Simulation summary

Compound & Theory & Remark & Result \\
\hline
largely disordered RuZr/amorphous HfO$_2$ interface & r2SCAN & a learned potential made the glass; this method failed its lab check & effective work function 3.832 eV \\
Si0.09375Ge0.90625/MgS on Hg0.25Mg0.75S(110) & HSE06 + SOC & this method failed a lab check: barrier for electrons & electron barrier from the first layer into the second 0.589 eV \\
crystalline Mo3TaN4 on amorphous HfSiO4 & r2SCAN & a learned potential made the glass & work function of the parted electrode 3.519 eV; unrelaxed work of separation 1.310 J/m² \\
rock salt-type NaF(110) with an Al$_3$Sc(111) overlayer & r2SCAN+rVV10 & this method failed a lab check: a work of adhesion's change between two substrates & work of separation 0.66 J/m²; work of adhesion (at most twice the metal's surface energy) 0.66 J/m²; contact angle 124 degrees \\
NbO(110)/HfMo$_2$(110) & r2SCAN+rVV10 & - & work of separation 4.02 J/m²; shortest distance across 2.14 Å; contact potential -1.45 eV \\
crystalline Zr$_3$AlC$_4$/amorphous Al$_2$O$_3$ interface, with 4.5 O/nm² at the interface & r2SCAN & a learned potential made the glass & work function of the parted electrode 4.369 eV \\
Si-ended A15-type Mo$_3$Si(110) with an In(101) overlayer & r2SCAN+rVV10 & - & work of separation 1.58 J/m²; work of adhesion (at most twice the metal's surface energy) 1.03 J/m²; contact angle 0 degrees; spacing 2.10 Å \\
PtGe$_2$/GaSb(110) Schottky contact & r2SCAN with HSE06 band edges & this method failed a lab check: a barrier's change between two contacts on one III–V crystal; this method failed a lab check: a barrier's change between two nitrides or other such compounds on Si or Ge & electron barrier 0.52 eV; hole barrier 0.02 eV \\
WSi$_2$(101)/Tm(0001) & r2SCAN+rVV10 & - & work of separation 3.73 J/m²; shortest distance across 2.74 Å; contact potential 1.76 eV \\
crystalline TiAlC$_2$/amorphous Al$_2$O$_3$ interface, with 4.5 O/nm² at the interface & r2SCAN & a learned potential made the glass & work function of the parted electrode 4.735 eV \\
FePd(001) deposited on FeP$_2$(101) & r2SCAN+rVV10 with HSE06 band edges & this method failed a lab check: a barrier's change between two metals on one substrate & electron barrier 0.73 eV; hole barrier 0.89 eV \\
Ir$_2$Si/AlGaN$_2$(10-10) Schottky contact & r2SCAN & - & interface energy 1.40 J/m² \\
ScAl$_3$(100)/CaCN$_2$(01-12) & r2SCAN+rVV10 & - & shortest distance across 2.22 Å; interface dipole 1.63 eV \\
I41/a CaMoO4(001) on P21/c La2Si2O7(011) & r2SCAN+rVV10 with HSE06 band edges & - & valence offset (film less substrate) -0.95 eV; conduction offset (film less substrate) -3.08 eV \\
V$_2$AlC/Si(110) Schottky contact & r2SCAN with HSE06 band edges & this method failed its lab check & electron barrier 0.36 eV; hole barrier 0.76 eV \\
CoSi(100)/Zr$_2$InN(0001) & r2SCAN+rVV10 & - & work of separation 4.30 J/m²; shortest distance across 2.36 Å; contact potential -0.03 eV \\
CdP$_2$(100)/NdGaO$_3$(100) & r2SCAN+rVV10 & - & work of separation 1.04 J/m²; shortest distance across 2.25 Å; interface dipole 0.20 eV \\
Ga$_{0.75}$Al$_{0.25}$P/Ga$_{0.5625}$Al$_{0.4375}$P heterojunction grown on GaP(001) & HSE06 + SOC & - & electron barrier from the first layer into the second -0.115 eV; hole barrier from the first layer into the second 0.105 eV; theoretical first layer's gap 2.226 eV; theoretical second layer's gap 2.216 eV \\
Bi(0001) on N-ended MoN(11−20) (δ-MoN structure) & r2SCAN+rVV10 & - & work of separation 0.47 J/m²; work of adhesion (at most twice the metal's surface energy) 0.47 J/m²; spacing 2.26 Å \\
GaN/Ga$_{0.75}$Al$_{0.25}$N heterojunction grown on ZnO(0001) & HSE06 + SOC & this method failed a lab check: barrier for holes & hole barrier from the first layer into the second 0.140 eV \\
V$_2$C(111) deposited on Sr$_3$SiO$_5$(101) & r2SCAN+rVV10 with HSE06 band edges & this method failed a lab check: a barrier's change between two metals on one substrate & electron barrier 1.98 eV; hole barrier 3.63 eV \\
GaSb(110)/InP(110) junction & r2SCAN+rVV10 with dielectric-dependent hybrid r2SCAN band edges & this method missed its lab check & conduction offset (film less substrate) 0.15 eV \\
crystalline VN/amorphous ZrO$_2$ interface, with 2 O/nm² at the interface & r2SCAN & a learned potential made the glass & work function of the parted electrode 4.868 eV; unrelaxed work of separation 3.387 J/m² \\
rhombohedral oxyfluoride-type YOF(0001) with a TiN(001) overlayer & r2SCAN+rVV10 with HSE06 band edges & - & electron barrier 1.61 eV \\
MgAu/Ge(100) Schottky contact & r2SCAN with HSE06 band edges & this method failed its lab check & electron barrier 0.54 eV; hole barrier 0.11 eV \\
Mo-ended CuAl2-type Mo$_2$B(001) with a Cd(0001) overlayer & r2SCAN+rVV10 & - & work of separation 2.71 J/m²; spacing 2.37 Å \\
Im-3m Ta(100) on Ibam Ba2ZnBi2(010) & r2SCAN+rVV10 & - & shortest distance across 2.95 Å; interface dipole 1.45 eV \\
TaSi$_2$(10-10)/Ce$_2$N$_2$Se(01-11) & r2SCAN+rVV10 & this method failed a lab check: work of separation & work of separation 2.14 J/m² \\
Rh$_2$P(110)/Bi$_2$S$_3$(100) & r2SCAN+rVV10 & this method failed a lab check: work of separation & work of separation 1.09 J/m² \\
crystalline NbTiN2 on amorphous Al2O3 with 4.5 O/nm² between them & r2SCAN & a learned potential made the glass; this method failed its lab check & effective work function 5.085 eV \\
P63/mmc BN(0001) on Immm LiC(101) & r2SCAN+rVV10 with HSE06 band edges & - & valence offset (film less substrate) -0.09 eV; conduction offset (film less substrate) 0.78 eV \\
Te(10-10)/HfS$_2$(0001) junction & r2SCAN+rVV10 with HSE06 band edges & - & valence offset (film less substrate) 1.79 eV; conduction offset (film less substrate) 0.36 eV \\